Computed values

L10 CrPt (P4/mmm)
functional: r²SCAN
chromium 3d density of states at the Fermi energy per eV per chromium atom: 0.59
platinum 5d density of states at the Fermi energy per eV per platinum atom: 0.37

SrInBi (Pnma, #62)
functional: r2SCAN+rVV10
imaginary part of the dielectric constant due to interband transitions at 3 eV: 15
imaginary part of the dielectric constant due to interband transitions at 5 eV: 5.6

NiIrSb (P4/nmm)
functional: r²SCAN
Sb quadrupolar coupling constant CQ (absolute value): 116 MHz
highest NQR transition frequency for Sb: 34.8 MHz

beta-LiSn (I41/amd)
functional: r²SCAN
ε1 at 633 nm: -5.0
ε2 at 633 nm: 28

C14H14Mn2N2O16P2 (P-1, #2)
functional: r2SCAN+rVV10
2p orbital population per C atom (occupied states): 2.2
band center ε_2p − E_VBM of occupied C states: -6.55 eV
3p orbital population per P atom (occupied states): 1.1
band center ε_3p − E_VBM of occupied P states: -7.58 eV
2p orbital population per O atom (occupied states): 4.8
band center ε_2p − E_VBM of occupied O states: -5.09 eV

Zr4BN3 (Pm-3m, #221)
functional: r²SCAN
bulk modulus K: 234 GPa

CuMnOSe (P4/nmm, #129)
functional: r²SCAN
total magnetic moment per atom: 0.00 μ_B/atom

BaCaCu2Zn2 (P-3m1, #164)
functional: r²SCAN
first-neighbor distance r(Cu–Zn): 2.55 Å
first-neighbor distance r(Ca–Cu): 3.05 Å
first-neighbor distance r(Ba–Zn): 3.52 Å

CaHgTi2O6 (C2/c)
functional: r²SCAN
mean Bader charge on calcium atoms: 1.65 e
mean Bader charge on mercury atoms: 1.03 e
mean Bader charge on titanium atoms: 2.27 e
mean Bader charge on oxygen atoms: -1.20 e

Cu2CdGeTe2S2 (Fmm2, #42)
functional: r2SCAN shifted to the HSE06 gap
index of refraction along a at a wavelength of 589 nm: 3.16
refractive index n along [010] at λ = 589 nm: 3.67
index of refraction along c at a wavelength of 589 nm: 3.91

Nb5B6 (Cmmm, #65)
functional: r²SCAN
remark: metallic, and in good metals electrons carry most of the heat
electronic thermal conductivity from the Wiedemann–Franz law at room temperature: 59 W/m·K
bulk/shear modulus ratio: 1.31
longitudinal acoustic velocity: 8.74 km s⁻¹
vt: 5.37 km s⁻¹
Debye-averaged speed of sound: 5.93 km s⁻¹
Debye temperature (ΘD): 798 K
minimum lattice contribution to the thermal conductivity: 2.2 W/m·K

Ti3Rh4Cu (P4/mmm)
functional: r²SCAN
ΔEf: -0.72 eV atom⁻¹